Calculated properties

1. carborundum (P6₃mc), Si-site Ta at the Si-core 90° partial (Shockley type, basal plane), 4H polytype, Burgers vector 1/3⟨1-100⟩, line along ⟨11-20⟩, glide plane (0001), core structure: glide set, with the double-period reconstruction, one defect per 12.3 Å of line: r2SCAN (remark: not checked against measurements) transition level above the bulk valence band (+1/0, at the core) 1.61 eV, transition level above the bulk valence band (+1/0, in the bulk) 2.18 eV
2. Si (Fd-3m), Ir on Si's site at the 90° Shockley partial, Burgers vector 1/6⟨112⟩, line along ⟨110⟩, glide plane (111), core structure: glide set, with the double-period reconstruction, one defect per 15.4 Å of line: r2SCAN (remark: not checked against measurements) transition level above the bulk valence band (0/-1, at the core) 0.13 eV, transition level above the bulk valence band (+1/0, in the bulk) 0.45 eV, transition level above the bulk valence band (0/-1, in the bulk) 0.76 eV
3. gallium monoarsenide (F4̄3m), tin on the gallium sublattice at the Ga core of an undissociated 60° perfect dislocation, Burgers vector 1/2⟨110⟩, line along ⟨110⟩, glide plane (111), core structure: glide set, with a 5/7 ring and a single period, one defect per 16.0 Å of line: r2SCAN (remark: not checked against measurements; includes the potential of a charged line, which depends on the cell) transition level above the bulk valence band (+1/0, at the core) 0.28 eV, transition level above the bulk valence band (0/-1, at the core) 0.40 eV